At the r2SCAN+D3(BJ) level, AlGaN2 (P3m1) (P3m1 order with 12% unlike pairs) (remark: doubtful: it includes the strain energy of another functional's geometry) shows an energy relative to the P3m1 order with 25% unlike pairs of -0.640 meV/atom. At the PET-MAD-S 1.6 (machine-learned potential) level, Sn3SSe3Te2 (P3m1, No. 156) (12% unlike-species pairs, P3m1 ordering) (remark: doubtful: it includes the strain energy of another functional's geometry) shows an energy relative to the P3m1 order with 25% unlike pairs of -0.566 meV/atom. At the HSE06 hybrid DFT level, Ti2Si2MoC5 (P3m1, No. 156) (12% unlike-species pairs, P3m1 ordering) (remark: doubtful: it includes the strain energy of another functional's geometry) shows an energy relative to the P3m1 order with 25% unlike pairs of 17.36 meV/atom. At the TPSS level, ordered Cd0.625Hg0.375S (P3m1, No. 156) (38% unlike-species pairs, P3m1 ordering) (remark: doubtful: it includes the strain energy of another functional's geometry) shows an energy relative to the P3m1 order with 25% unlike pairs of 0.393 meV/atom.